When gaseous AuCl(CO) (name: carbonylchlorogold) is calculated with binary-encounter-Bethe (BEB) theory on G0W0 levels//ωB97X-D3(BJ) (remark: not checked against measurements), the total electron-impact ionization cross section at 100 eV is 12.1 Å², the total electron-impact ionization cross section at 200 eV is 9.91 Å², the total electron-impact ionization cross section at 500 eV is 5.99 Å² and the total electron-impact ionization cross section at 1000 eV is 3.67 Å². We ran r2SCAN meta-GGA on Cd-doped AlP (F-43m, 6.25% of Al sites substituted, 1.5×10²¹ cm⁻³) (periodic array of neutral dopants, at the undoped r2SCAN lattice, no spin-orbit coupling) (remark: not checked against measurements) and found that its dopant scattering potential for holes (rms matrix element times cell volume, between states 0.81 Å⁻¹ apart and 0.16 eV from the band edge) is 110 eV Å³. We ran DFT-LDA on vacancy-compensated Zn-doped Pca2₁ Hf0.5Zr0.5O2, Zn on 3.12% of cation sites and vacancies on 1.56% of O sites ((111) film at +2% biaxial strain, one quasi-random Zr16Hf15ZnO63 cell, single domain, axis 1 the long one and 3 along the polarization as counted from fluorite) (remark: not checked against measurements) and found that its elastic constant C11 is 317 GPa, its elastic constant C22 is 374 GPa, its elastic constant C33 is 376 GPa, its elastic constant C23 is 123 GPa, its elastic constant C13 is 97 GPa and its elastic constant C12 is 122 GPa. We ran HSE06 ΔSCF on r2SCAN+rVV10 geometries on a surface O atom (bonded to 3 Zr, and to Zr of the adsorbate; 0.4 Å below the adsorbate-free surface's top heavy atom) beside intact adsorbed Zr(NEtMe)4 on clean (-111)-oriented monoclinic ZrO2 surface (coverage 0.75 per nm²) (remark: its lab check passed, but had no case like this) and found that its core-level O 1s binding energy (from the vacuum level of the adsorbate-free surface, calibrated to one measured line) is 534.94 eV and its core-level O 1s binding-energy shift (relative to the substrate's own line) is -0.24 eV. We ran PBEsol ΔSCF on HSE06 geometries on an N atom (bonded to 1 H at 1.02 Å and 2 Si at 1.69 to 1.72 Å; 2.8 Å from the defect's centre; 2.8 Å into the amorphous Si3N4 from the interface at the Ga face (0001) of GaN) at an N dangling bond (backed by two Si and one Ga) (charge -1; 1.1 Å into the amorphous Si3N4 from the interface at the Ga face (0001) of GaN) in a stack of GaN capped with Si3N4 on its polar surfaces (remark: atoms' shifts narrowly missed their lab check; one small model of the interface; includes this model's interface dipole) and found that its core-level N 1s binding-energy shift (relative to the mean line inside the GaN without the defect) is -0.33 eV, its initial-state part of the N 1s shift (relative to the mean line inside the GaN without the defect) is -1.34 eV and its final-state (screening) part of the N 1s shift (relative to the mean line inside the GaN without the defect) is 1.01 eV. When the etch step (*Ge)Si(OH)3 + HF(g) → *GeH + SiF(OH)3(g) (HF breaking the last Si-Ge back bond) on Ge(111):H (1 H per top Ge) (1.25 nm² cell) is calculated with transition-state theory on RPBE//r2SCAN+rVV10 (remark: r2SCAN+rVV10 missed its lab check on barriers), the log10 of the rate of crossing the barrier in s⁻¹ (from the gas at 1 Torr, per free site, 25 °C) is -20.2, the log10 of the rate of crossing the barrier in s⁻¹ (from the gas at 1 Torr, per free site, 250 °C) is -10.8, the log10 of the rate of crossing the barrier in s⁻¹ (from the gas at 1 Torr, per free site, 600 °C) is -5.7, the log10 of the rate constant of crossing the barrier in s⁻¹ (from the adsorbed state, 25 °C) is -13.1 and the log10 of the rate constant of crossing the barrier in s⁻¹ (from the adsorbed state, 250 °C) is -2.3. We ran r2SCAN with semicore states on a Ga atom (bonded to 4 O at 1.81 to 1.85 Å) in amorphous Ga-Zn oxide (Ga:Zn = 2:1) (defect-free, quenched sample 3) (remark: such values missed their lab check; a learned potential made the glass; the sign means little, as η is near 1) and found that its quadrupole coupling C_Q of ⁷¹Ga is 6.4 MHz. When the Pd_Li defect in rhombohedral LiNbO3 [R3c] (with the pure elements as reservoirs) is calculated with rev-vdW-DF2 with HSE06 band edges (remark: not checked against measurements), the formation energy with Fermi level in mid gap is 4.17 eV and the most stable charge with Fermi level in mid gap is 3 e. We ran binary-encounter-Bethe (BEB) theory on G0W0 levels//ωB97X-D3(BJ) on gaseous AlMe2(NC4H8) (name: dimethyl(pyrrolidino)aluminium) (remark: not checked against measurements) and found that its total electron-impact ionization cross section at 10 eV is 0.290 Å², its total electron-impact ionization cross section at 12 eV is 1.05 Å², its total electron-impact ionization cross section at 15 eV is 3.68 Å², its total electron-impact ionization cross section at 20 eV is 9.07 Å², its total electron-impact ionization cross section at 30 eV is 16.7 Å² and its total electron-impact ionization cross section at 50 eV is 22.5 Å². When an O vacancy near the interface of amorphous ZrO2 on amorphous SiO2 (4.7 Å into the amorphous ZrO2 from interface 2, at a site bonded to 2 Zr) is calculated with HSE06 hybrid DFT (remark: one site in one model), the net spin moment (charge state +2) is 0.00 μB and the shortest distance across the vacancy, Zr-Zr (charge state +2) is 5.44 Å. We ran transition-state theory on HSE06-D3(BJ)//r2SCAN+rVV10 on the etch step *OH + *OH → *O + H2O(g) (H2O forming from OH and a neighbouring OH; once the site has reacted with 2 HBr) on pristine (101) facet of anatase TiO2 (1.16 nm² cell) (remark: not checked against measurements; the initial surface may have a lower form; the products lie above the transition state) and found that its log10 of the rate constant of crossing the barrier in s⁻¹ (25 °C) is -2.2, its log10 of the rate constant of crossing the barrier in s⁻¹ (250 °C) is 4.0 and its log10 of the rate constant of crossing the barrier in s⁻¹ (600 °C) is 7.3. We ran r2SCAN meta-GGA on an O atom (bonded to 2 In and 1 Ga; 2.84 Å from the defect) at an O vacancy with one H 2.7 Å away (charge -1; as H on metal; the missing O was bonded to 2 In and 1 Ga; the metals nearest to the vacant site are In at 1.5 Å, Ga at 1.7 Å, In at 2.9 Å, Zn at 3.2 Å and In at 3.3 Å) in a-In–Ga–Zn–O with cation ratio In:Ga:Zn = 3:1:1 (remark: not checked against measurements; a learned potential made the glass; metals trap two of the electrons, and in HSE06 such forms are almost never as stable as charge +1; includes a lasting rearrangement of the glass; without the cell's charged background, about 0.2 eV higher per unit of positive charge; with the core hole its sign may differ) and found that its initial-state O 1s binding-energy shift (relative to its element's mean in the defect-free film) is 0.08 eV and its initial-state O 1s binding-energy shift (relative to the same atom without the defect) is 0.00 eV. We ran r2SCAN on HSE06 geometries on C on N's site next to Hf on Al's site in wurtzite AlN [P63mc] (charge -1, spin 1/2, about Cs symmetry, nucleus: C with 3 Al at 1.90 to 1.91 Å and 1 Hf at 2.05 Å, part of the defect, 2.05 Å from the atom with the most spin) and found that its net spin on the atom (in its Voronoi cell) is 0.020 electrons. We ran rev-vdW-DF2 on Ru(Me-amd)2(CO)2 adsorbed on Ru(0001) precovered with 5.0 H per nm² (1.59 nm² cell, Me-amd: N,N'-dimethylacetamidinate) (remark: this method missed its lab check on clean surfaces; the search may have missed a lower arrangement of the layer) and found that its adsorption energy (negative if bound) is -4.52 eV and its change in adsorption energy from the clean surface (positive if weaker) is 0.20 eV. When Nb/1H-MoTe2 monolayer with one upper-face Te monovacancy (one Nb atom, no substrate) is calculated with r2SCAN+rVV10 (remark: this method missed its lab check), the binding energy (at its deepest site, against the free atom, positive if bound) is 6.13 eV, the energy relative to bulk Nb (at its deepest site) is 0.63 eV and the energy relative to an adatom on the pristine sheet (at its deepest site) is -3.97 eV. We ran DFT (PBEsol) on the band of the twist of CH2 bonded to C and N (mixed with the rock of CH3 bonded to C; the lower in wavenumber of 2 such; one mode per cell) at the reacting site before the step O-SiH2(NEt2)* + H2O → O-SiH2(OH)* + HNEt2 (earlier: SiH2(NEt2)2 binds at O-H and loses NEt2 as HNEt2) on amorphous InGaZnO4 surface model (OH coverage = 6.9 nm⁻²) (1.2 nm² cell) (remark: such values missed their lab check in r2SCAN+rVV10; one small patch, and a learned potential made the glass) and found that its harmonic wavenumber is 1260 cm-1. We ran DD-r2SCAN on W on Si's site in 3C-SiC [F-43m] (net spin 0 μB at charge +2 and 1 μB at charge +1) and found that its transition level above valence band (+2/+1) is 1.21 eV and its transition level below conduction band (+2/+1) is 1.39 eV. When Ge migration by the vacancy mechanism in IrO2 [P42/mnm] (on Ir's site, paired with a vacancy of Ir) is calculated with PBEsol on r2SCAN geometries (remark: the same calculation in r2SCAN missed its lab check), the activation energy of diffusion at a fixed vacancy concentration is 4.70 eV. When a free-standing Hf0.5Zr0.5O2 slab (parent phase: tetragonal P42/nmc, orientation: (110), cation layers: 6) (indexed on a 3.6 × 3.6 × 5.2 Å cell, Hf and Zr in alternate planes, with 3 H2O taken up on each face per 26 Å² cell) is calculated with LDA on r2SCAN+rVV10 geometries (remark: the same calculation in r2SCAN+rVV10 missed its lab check; the bare film is only metastable), the energy change from the bare film (per H2O taken up, negative if favorable) is -1.823 eV. We ran LAK on r2SCAN geometries on an In atom (bonded to 6 O; 2.57 Å from the defect) at interstitial H (charge +1; as a hydroxyl; nearest metals In at 2.3 Å, In at 2.6 Å, In at 2.7 Å, In at 2.7 Å and Ga at 3.0 Å) in amorphous In-Ga oxide (In:Ga = 2:1) (remark: such values missed their lab check, which had only other elements; a learned potential made the glass) and found that its quadrupole coupling C_Q of ¹¹⁵In is 220 MHz. We ran r2SCAN meta-GGA on Ir on Re's site at the I2 stacking fault on (0001) in Re [P63/mmc] (remark: this method missed its lab check) and found that its change in the fault energy per 1% of sites (estimated for a dilute random solution) is 20.2 mJ/m². When breakdown of SiH(CH3)3* into SiH(CH3)2* and CH3* on an Mo(110) surface carrying a preadsorbed Cl layer of 8.0 atoms per nm² (1.12 nm² cell) is calculated with harmonic transition-state theory on RPBE//rev-vdW-DF2 (remark: the barrier may be too high, as the path starts above the reactants' lowest state; the layer rearranges into a higher form than its reference, and a lower one may exist; may be too fast, as any rise to the separated fragments isn't counted), the log10 of the reaction probability per collision from the gas (300 °C, if the layer doesn't block it) is -40.7. We ran PBEsol on HSE06 geometries on a vanadium atom occupying a Si lattice site in β-Si3N4 (charge 0, spin 1/2, about Cs symmetry, nucleus: Si with 4 N at 1.72 to 1.73 Å, 3.08 Å from the atom with the most spin) and found that its net spin on the atom (in its Voronoi cell) is 0.004 electrons. We ran r2SCAN+rVV10 on SiF4 on wurtzite ZnO(0001) hydroxylated with 5.6 bridging OH per square nanometre (coverage 0.92 per nm², intact) (remark: the slab has an unscreened polarization field; a bond of the surface opens) and found that its deformation energy of the surface is 1.18 eV, its deformation energy of the adsorbate is 3.11 eV, its interaction energy of the deformed adsorbate and surface is -6.19 eV, its nonlocal dispersion term of the adsorption energy is -0.32 eV, its zero-point energy change on adsorption is 0.02 eV and its highest harmonic wavenumber of the adsorbate is 921 cm-1. We ran r2SCAN+rVV10//rev-vdW-DF2 on the reaction HCOOH* → HCOO* + H* on Ir(111) precovered with 1.9 hfac per nm² (1.61 nm² cell, hfac: hexafluoroacetylacetonate) (remark: the same calculation in rev-vdW-DF2 missed its lab check on clean surfaces' barriers; the clean surface's cell may differ in width) and found that its energy of the transition state less that on the clean surface, both relative to the gas is 0.04 eV. When Ca on C's site in C [Fd-3m] (neutral, 1e20 defects/cm³) is calculated with PBEsol (partly with r2SCAN force constants) + T-matrix and Boltzmann transport (remark: the same calculation in r2SCAN missed its lab check; rough, as its electronic state depends on the k-points; the force constants are rough; sensitive to a small gap between the defect's levels), the mean phonon-defect scattering rate from the force-constant change alone (4 THz) is 1.2 ns⁻¹, the mean phonon-defect scattering rate from the force-constant change alone (6 THz) is 11 ns⁻¹, the mean phonon-defect scattering rate from the force-constant change alone (8 THz) is 140 ns⁻¹, the mean phonon-defect scattering rate from the force-constant change alone (12 THz) is 180 ns⁻¹, the mean phonon-defect scattering rate from the force-constant change alone (16 THz) is 180 ns⁻¹ and the mean phonon-defect scattering rate from the force-constant change alone (24 THz) is 130 ns⁻¹. We ran DFT (PBEsol) on in-plane P diffusion along the coincidence interface between Cu(111) and Si-terminated 3C-SiC(111) (matched at 13:9 surface cells, rotated by 13.9°, SiC strained by -1.4% and -1.4%) (remark: the same calculation in r2SCAN missed its lab check; an idealized interface) and found that its migration barrier of the pair of substitutional P and a vacancy on Cu sites (along [-101]) is 1.34 eV and its migration barrier of the pair of substitutional P and a vacancy on Cu sites (along [1-21]) is 1.34 eV. When the etch step (*O)3Si(OH) + HF(g) + NH3(g) → (*O)3SiF + H2O(g) + NH3(g) (HF replacing OH, with NH3 as the proton's relay) on amorphous SiO2 with 4.1 OH per nm² (at a site where one Si atom starts bonded to O at 1.60, O at 1.63, O at 1.64, O at 1.64 Å, 1.45 nm² cell) is calculated with rev-vdW-DF2//r2SCAN+rVV10 (remark: not checked against measurements; a proton is already shared or passed in the adsorbed state; one patch of a glass that a learned potential made; one site of one small amorphous model; the surface is metastable, as it has a lower form), the co-adsorption energy of both molecules before reaction (negative if bound) is -1.82 eV. We ran r2SCAN meta-GGA on a near-interface As dangling-bond trap with Al, Ga and In back bonds (one of each) for Al2O3 on As-terminated In0.5Ga0.5As(001) (1.0 Å into the In0.5Ga0.5As from interface 2, the lower As-terminated (001) face of In0.5Ga0.5As against Al2O3, total charge 0, reaction: As• + H2S → As-SH + H) (remark: one path at one site in one model; the released atom ends up bonded, not free; an end point may not be fully relaxed; more than one step, with one saddle converged; the path dips below its start; HSE06 and r2SCAN have different tops; not checked against measurements) and found that its forward barrier is 0.48 eV. When Sb on Si's site next to Se on Si's site in diamond cubic Si [Fd-3m] (charge 0, spin 1/2, about C3v symmetry, nucleus: Sb with 3 Si at 2.54 to 2.55 Å, part of the defect, 3.94 Å from the atom with the most spin) is calculated with HSE06 hybrid DFT (remark: probably depends on the cell's size; rough, as it's sensitive to the k-mesh; the isotropic part lacks core polarization), the principal ¹²¹Sb hyperfine value (smallest in size) is 171 MHz, the principal ¹²¹Sb hyperfine value (middle in size) is 171 MHz and the principal ¹²¹Sb hyperfine value (largest in size) is 174 MHz. When Rh migration by the vacancy mechanism in IrSi [Pnma] (starting from Rh on Si's site and a vacancy of Si, whose lowest pair has Rh moved to Ir's site, axes b < a < c) is calculated with RPBE on r2SCAN geometries (remark: the same calculation in r2SCAN missed its lab check; an upper bound), the activation energy of diffusion at a fixed vacancy concentration is 0.22 eV. We ran HSE06 hybrid DFT on a nearest-neighbor Si_Hf–Si_Hf pair in monoclinic HfO2 [P21/c] (charge +1, spin 1/2, about C1 symmetry, nucleus: Hf with 7 O at 2.03 to 2.27 Å, 3.39 Å from the atom with the most spin) and found that its net spin on the atom (in its Voronoi cell) is -0.002 electrons and its net d spin on the atom (in its PAW sphere) is -0.003 electrons.